{"compound": "RbNa2SbO4", "space_group": "I-42m", "system": "+2% biaxial strain in the (001) plane", "method": "HSE06 hybrid DFT", "calculated smallest direct gap [eV]": 4.393}
{"compound": "trigonal Sr2H2O2ClBr", "space_group": "#156", "method": "r²SCAN+rVV10", "calculated smallest direct gap [eV]": 4.984}
{"compound": "tetragonal barium gallium oxide Ba3Ga2O6", "space_group": "#139", "method": "GW (G0W0@r²SCAN)", "calculated smallest direct gap [eV]": 2.975}
{"compound": "orthorhombic MgZn4S3Te2", "space_group": "#44", "system": "on the lattice of CdZn4S3Te2", "method": "HSE06 hybrid DFT", "calculated smallest direct gap [eV]": 2.021}
{"compound": "trigonal rubidium scandium magnesium bromide RbScMgBr6", "space_group": "#149", "method": "DFT (PBEsol)", "calculated smallest direct gap [eV]": 3.325}
{"compound": "trigonal In2GaAsSb2", "space_group": "#156", "method": "PBE0-1/3+SOC", "calculated smallest direct gap [eV]": 0.884}
{"compound": "Ga5P3As2", "space_group": "Cm", "system": "at 2 GPa", "method": "HSE06 hybrid DFT", "calculated smallest direct gap [eV]": 2.423, "experiment": "GaP0.6As0.4 (alloy, F-43m): smallest direct gap 2.16 eV (polycrystal, 1e+17 carriers per cm³, 300 K, electroreflectance)"}
{"compound": "hexagonal SrZnOS", "space_group": "#186", "system": "on the lattice of BaZnOS", "method": "DFT (PBEsol)", "calculated smallest direct gap [eV]": 2.101}
{"compound": "CuAgIn2S4", "space_group": "I-4", "method": "HSE06 hybrid DFT", "calculated smallest direct gap [eV]": 1.318}
{"compound": "tetragonal RbSrH2F", "space_group": "#123", "system": "on the lattice of RbCaH2F", "method": "HSE06 hybrid DFT", "calculated smallest direct gap [eV]": 3.476}
{"compound": "orthorhombic SrLaAuSTe2", "space_group": "#63", "system": "+1.6% biaxial strain in the (001) plane", "method": "HISS", "calculated smallest direct gap [eV]": 1.692}
{"compound": "orthorhombic Ag2ZnSiS2Se2", "space_group": "#42", "system": "on the lattice of Ag2ZnGeS2Se2", "method": "r²SCAN+rVV10", "calculated smallest direct gap [eV]": 1.006}